DFT results

According to rVV10, InSb3STe5 [Cm] has a formation energy from the elements of -0.18 eV per atom.